Simulation summary

Crystal; Space group; System; Theory; Remark; Result
bare, unpassivated NiSi(010) (space group No. 62, Pnma setting, b shortest); -; "surface Ni atom (bonded to 5 Si, and to I of the adsorbate; level with the adsorbate-free surface's top heavy atom) beside reacted SiH2I2 (split into SiH2 (on Ni and Si), I (on Ni) and I (on Si)), 0.89 nm⁻² coverage"; PBEsol ΔSCF on r2SCAN+rVV10 geometries; "its lab check passed, but had no case like this; the thin slab distorts; the surface is metastable, as it has a lower form; other products may be lower"; XPS chemical shift of Ni 2p3/2 from the substrate component -1.00 eV
bare Ru(0001); -; "band of the bend of CH bonded to two C and Ru (mixed with the C-C stretch of CH bonded to two C and Ru; the 2nd highest in wavenumber of 7 such; one mode per cell) at the reacting site after the step aniline → NHPh* + H* (aniline dissociates at a bond to H), 1.0 nm² cell"; r2SCAN+rVV10; the product may have lower forms; proportion of the band due to the named motion 61 %
amorphous InGaZnO4 of low density (5.24 g/cm³); -; "O atom (bonded to 1 In, 1 Ga and 2 Zn; 2.42 Å from the defect) at an O vacancy holding one H (charge -1; as H on metal; the missing O was bonded to 2 Ga and 1 Zn; nearest metals Ga at 1.8 Å, Zn at 2.0 Å, Ga at 2.8 Å, Zn at 3.1 Å and Zn at 3.6 Å)"; DFT-r2SCAN; "not checked against measurements; a learned potential made the glass; it may ionize in a larger cell; metals trap two of the electrons, and in HSE06 such forms are almost never as stable as charge +1; without the cell's charged background, about 0.2 eV higher per unit of positive charge; with the core hole its sign may differ"; "ΔEB(O 1s, initial state) with respect to the pristine-film O average 0.19 eV; O 1s BE shift (initial state only, same atom, defective minus pristine) 0.08 eV"
Ti5Si3; P63/mcm; dissolved Al, rich limits set by the pure elements or spontaneous vacancies, ignoring other compounds; DFT-r2SCAN; not checked against measurements; "activation energy for interstitial diffusion at equilibrium under Ti-rich conditions, referenced to the most stable site 3.96 eV; activation energy for interstitial diffusion at equilibrium under Si-rich conditions, referenced to the most stable site 3.23 eV"
Si nitride Si-N bond cleavage by HF₂⁻ (Si(OH)F₂-NHSiH₃ cluster, aqueous phase); -; associative attack at 1 molar etchant, with 3 more water molecules included explicitly; B3LYP-D4/C-PCM; "this method missed its lab check; ωB97M-V's Si-N barriers are far below those from measured etch rates"; Gibbs free energy at 25 °C of the upper point relative to the lower point (points taken from the ωB97M-V barrier) 27.0 kJ/mol
gas-phase dissociative electron attachment e⁻ + W(OMe)2 → W(OMe) + OCH3⁻; -; -; r2SCAN-D4//ωB97X-D3(BJ); "not checked against measurements; a ground state's spin is unsure"; thermochemical onset at 0 K 3.63 eV
Er-doped monoclinic HfO₂ (P21/c) with Er on 12.5% of cation sites and charge-compensating vacancies on 3.12% of O sites; -; relaxed lattice parameters and positions (zero stress), one Hf₂₈Er₄O₆₂ SQS, no configurational averaging; DFT (LDA); not checked against measurements; relative energy (polar Pca2_1 phase = 0) -22.4 meV per formula unit
monoclinic HfO₂; -; point defect Hfᵢ, charge 0, atom: O with 4 Hf at 2.08 to 2.30 Å, 3.2 Å from the defect; PBEsol ΔSCF on r2SCAN geometries; such values missed their lab check; "O 1s BE shift referenced to the same crystallographic site in the pristine host -0.34 eV; O 1s core-level binding energy shift relative to the average over O sites in the perfect crystal -0.10 eV"
reaction Ti(CH3CH(CH3)OH)(CH3CH(CH3)O)(NH)* → Ti(CH3CH(CH3)O)(NH)* + CH3CH(CH3)OH* on N/Ti-terminated TiN(100); -; -; harmonic transition-state theory on rev-vdW-DF2; "this method missed its lab check on barriers; a lower minimum than the products' lies just after the saddle"; log10 of the reverse rate constant in s⁻¹ at 300 °C, per site at unit coverages 11.6
non-crystalline In–Ga–Zn oxide with [In]:[Ga]:[Zn] = 1:2:1; -; O atom (bonded to 1 In and 2 Ga at 1.85 to 2.23 Å) (the higher in coupling of 2 such), quenched, defect-free, sample ID 1; LAK on r2SCAN geometries; "such values missed their lab check; a learned potential made the glass"; ¹⁷O quadrupolar coupling constant C_Q 4.49 MHz
SiC; P63mc; 4H polytype, in shear on (0001) along [1-100], other stresses relaxed; DFT-PBEsol; -; "τ_true at shear strain γ = 21% 26.4 GPa; τ_true at shear strain γ = 24.5% 28.3 GPa; τ_true at shear strain γ = 28% 28.6 GPa"
regular zinc-oxygen bond near the interface of amorphous Al₂O₃ on amorphous InGaZn₄O₇; -; 0.1 Å into the amorphous InGaZn4O7 from interface 2, total charge 0, reaction: Zn-O + H2 → Zn-H + H-O; RPBE; "one path at one site in one model; not checked against measurements"; "initial-state energy relative to the isolated neutral site and gas-phase H₂ 1.08 eV; energy of the transition state with respect to the neutral site plus free H₂ 1.99 eV; relative energy of the final state (zero: separated neutral site and H₂ gas molecule) 1.06 eV"
gaseous V(O)Me2⁻; -; anion of: dimethyloxovanadium; ωB97M-V//ωB97X-D3(BJ); -; spin multiplicity of the ground state 3
gaseous BrF3; -; name: bromine trifluoride; r2SCAN-D4//ωB97X-D3(BJ); not checked against measurements; "vertical ionization energy 11.76 eV; IP_ad 11.71 eV; vertical EA 1.47 eV; electron affinity E(optimized neutral) − E(optimized anion) 3.45 eV; anion vertical electron detachment energy (VEDE) 4.66 eV"
gaseous SiF3(NMe2); -; name: (dimethylamino)trifluorosilane; CCSD(T)//ωB97X-D3(BJ); not checked against measurements; "vertical ionization energy 9.67 eV; IP_ad 9.02 eV"
α-cristobalite SiO2(101) with 4.9 single silanols per nm²; -; band of the O-H stretch of OH bonded to Si (one mode per cell) at the reacting site after the step O-HfCl3* + NH3 → O-HfCl2(NH2)* + HCl (earlier: HfCl4 binds at O-H and loses Cl as HCl), 1.6 nm² cell; DFT-PBEsol; the product may have lower forms; average interatomic distance in the bonds that stretch 0.976 Å
SnO₂ (tetragonal, P42/mnm) with 6.25% P occupancy of the Sn site (1.7×10²¹ cm⁻³); -; periodic dopants in charge state q = 0, undoped lattice parameters from r2SCAN, w/o SOC; LAK on r2SCAN geometries; not checked against measurements; "Fermi energy measured from the bottom of the conduction band for rigid filling of the undoped host bands with as many electrons 1.537 eV; density of states at the Fermi energy for a rigid-band model of the pristine host with equal electron density 2.3e+21 per eV per cm³"
a shorted capacitor of wurtzite Al0.67Sc0.33N (0001) between Al(111) electrodes; -; 16 cation planes thick, ordered alloy with zigzag chains of the rarer cation, fcc Al strained to fit the film, abrupt single-domain model, planes counted from the interface that the polarization points away from; r2SCAN+rVV10; "not checked against measurements; an electrode reconstructed"; "DOS at the Fermi level in cation layer 7 4.1e-07 per eV per cation; DOS at the Fermi level in cation layer 8 1.1e-07 per eV per cation; DOS at the Fermi level in cation layer 9 1.4e-07 per eV per cation; DOS at the Fermi level in cation layer 10 7.6e-07 per eV per cation; DOS at the Fermi level in cation layer 11 4.4e-06 per eV per cation; DOS at the Fermi level in cation layer 12 2.9e-05 per eV per cation"
polar orthorhombic Hf₀.₅Zr₀.₅O₂ with Ce substituting for 6.25% of the cations; -; film orientation (001), +2% biaxial strain, single quasi-random Hf₁₅Zr₁₅Ce₂O₆₄ supercell, lowest unconstrained path located for switching 32 formula units; r2SCAN+rVV10; -; "volume per cation site at the transition state 35.18 Å^3; calculated Eg (at the transition state) 2.34 eV"
NiAl; Pm3̄m, No. 221; C-C pair (C off-centre on a vacant Ni site), structure type: CsCl, supercell sites: 108, solute–solute distance: 2.97 Å, site–site distance: 4.05 Å, shared host neighbors: 2, environment of each C: 1 Ni + 4 Al; PBEsol on rescaled r2SCAN geometries; "not checked against measurements; the lone C has another site of nearly the same energy; may include binding to the vacancy beside C"; pair binding energy (positive when binding is favorable) 0.184 eV
Li₂AuIn; F4̄3m, No. 216; cell and coordinates from the r²SCAN meta-GGA; HSE06 + Boltzmann transport with a constant mean free path; not checked against measurements; "transverse Lorentz-force magnetoresistance Δρ/ρ (mean over three axes, B × MFP = 100 T nm) 0.42 %; transverse Lorentz-force magnetoresistance Δρ/ρ (mean over three axes, B × MFP = 1000 T nm) 17 %; three-axis-averaged longitudinal orbital magnetoresistance at Bλ = 100 T·nm 0.31 %; three-axis-averaged longitudinal orbital magnetoresistance at Bλ = 1000 T·nm 9.6 %"
the gas-phase ligand exchange Rh(C2H4)2Cp + AlH3 → RhH(C2H4)2 + AlH2Cp; -; -; transition-state theory with Eckart tunneling on ωB97M-V//ωB97X-D3(BJ); not checked against measurements; "high-pressure-limit log₁₀(reaction efficiency per collision) at 100 °C -9.6; high-pressure-limit log₁₀(reaction efficiency per collision) at 200 °C -7.7; high-pressure-limit log₁₀(reaction efficiency per collision) at 300 °C -7.1; high-pressure-limit log₁₀(reaction efficiency per collision) at 400 °C -6.7"
the gas-phase reaction AlCl2(OtBu) → AlCl2 + OtBu; -; -; a collision-limit estimate on ωB97M-V//PBE0-D3(BJ); not checked against measurements; "upper-limit estimate of log10(k∞ / s⁻¹) at T = 200 °C -33.8; upper-limit estimate of log10(k∞ / s⁻¹) at T = 300 °C -24.4; upper-limit estimate of log10(k∞ / s⁻¹) at T = 400 °C -17.9"
clean Mo(110) surface; -; "surface Mo atom (bonded to 10 Mo, and to C of the adsorbate; level with the adsorbate-free surface's top heavy atom; one of 4 alike) beside reacted CF2 (split into CF (on Mo) and F (on Mo)), 0.89 nm⁻² coverage"; r2SCAN on r2SCAN+rVV10 geometries; other products may be lower; "Mo Bader charge (ground state) 0.27 e; q_Bader(Mo) with the core hole (hole charge included) -0.20 e; range (max − min) of Mo 3d5/2 shifts over like atoms in the initial-state approximation 0.16 eV"
gaseous Cu(thd); -; name: (2,2,6,6-tetramethyl-3,5-heptanedionato)copper; ωB97M-V//ωB97X-D3(BJ); -; "Cu 3d AO contribution to the ionized MO (vertical ionization) 50 %; O 2p AO contribution to the ionized MO (vertical ionization) 38 %; C 2p AO contribution to the ionized MO (vertical ionization) 8 %; rms radius of the hole orbital for vertical ionization 1.7 Å"
anatase (TiO₂); -; V_O-V_Ti complex, charge -2, atom: Ti with 5 O at 1.78 to 1.95 Å, 2.2 Å from the defect; HSE06 ΔSCF on r2SCAN geometries; "such values missed their lab check, which had only other elements; HSE06 may give another structure"; Ti 2p core-level binding energy shift from the defect-free crystal -0.61 eV
gas-phase dissociation GeH3(NHtBu) → GeH3 + NHtBu; -; -; PBE0-D3(BJ)//ωB97X-D3(BJ); not checked against measurements; BDE at 0 K 3.17 eV
slab model of the tetragonal ZrO₂ (001) surface (P42/nmc, free-standing, 6 cation layers); -; indexed with a = 3.6 Å, b = 3.6 Å, c = 5.2 Å, O adatoms in a peroxo configuration, 2 per 26 Å² cell on each face; r2SCAN+rVV10; not checked against measurements; "average surface M–O_4c bond length 2.22 Å; mean bond length of peroxide O bound to 2 cations (at the surface) 2.20 Å"
gaseous CF3CO⁻; -; singlet, anion of: trifluoroacetyl radical; ωB97X-D3(BJ); -; "q_Hirshfeld per F atom -0.14 e; lowest C Hirshfeld atomic charge -0.30 e; most positive Hirshfeld charge on a single C atom 0.10 e; Hirshfeld charge q(O) -0.38 e"
tetragonal (P42/nmc) Hf0.5Zr0.5O2 with Ba on 3.12% of the cation sites and compensating vacancies on 1.56% of the O sites; -; clamped to the polar phase's (111) plane at -3% biaxial strain, in its own lowest orientation, one quasi-random Zr16Hf15BaO63 cell; DFT-r2SCAN; "not checked against measurements; the tetragonal cell is distorted, and is tetragonal only on average"; mean electronic dielectric constant 4.71
aqueous etching reaction in which HF acts with ethanoic acid to split the Si–N bond of Si(NHSiH₃)₂(OH)-NHSiH₃ (a model cluster for Si3N4); -; 1 M pre-complexed etchant, +3 explicit H2O, associative route, alternative to the lowest route found; ωB97M-V/SMD//B3LYP-D4; "this method missed its lab check; ωB97M-V's Si-N barriers are far below those from measured etch rates"; Gibbs energy of activation at 25 °C taken as the largest increase from the reactants or any preceding minimum 33.0 kJ/mol
near-interface oxygen vacancy in a-HfO₂/a-InGaZnO₄; -; 6.3 Å deep in the a-InGaZnO₄ layer measured from interface 1, bonded to 2 Ga and 1 In; DFT-r2SCAN; "one site in one model; one charge is only metastable; the glass itself may hold the carrier; a nearby site is lower; a lower state of another sort isn't counted; not converged with the cell's size; a lower structure may be missing; the same calculation in HSE06 missed its lab check"; ε(+2/+1) − E_VBM, a-InGaZnO₄ 2.20 eV